Computed values

Compound & Symmetry & System & Method & Result \\
\hline
Ca$_2$LaPt$_2$PdSn$_3$ & Amm2, No. 38 & - & PET-OMat-S (machine-learned potential) & bulk modulus 78 GPa \\
Y$_4$P$_3$Bi & Pm$\bar{3}$m, No. 221 & - & LDA & volume 23 Å³/atom \\
copper(I) hexafluoroantimonate (CuSbF$_6$) & P$\bar{3}$1c, No. 163 & - & r2SCAN+D3(BJ) & density of states within about 0.4 eV of the Fermi level 0.537 states/eV per atom; energy relative to the P3m1 structure -40.89 meV/atom \\
Ti$_4$Co$_3$IrP$_4$ & P$\bar{4}$3m, No. 215 & - & PBEsol & energy of formation -1.0 eV/atom \\
YSc$_6$InN$_8$ & C2/m, No. 12 & (001) in-plane biaxial strain of +3% & r²SCAN & hole mass (harmonic mean over directions) 0.423 m_e; energy relative to the unstrained cell 25.45 meV/atom; mean in-plane stress, positive in tension 10.91 GPa \\
Ca$_2$Zn$_7$Al & P$\bar{4}$m2, No. 115 & - & SevenNet-0 (machine-learned potential) & bulk modulus 54 GPa \\
rock-salt NaCl & Fm-3m & +2.25% biaxial strain in the (110) plane & r²SCAN & mean electron mass 0.41 m_e \\
C$_{32}$H$_{22}$O$_2$ & P2$_1$/c, No. 14 & - & PBEsol+D3(BJ) & hole mass (harmonic mean over directions) 0.978 m_e \\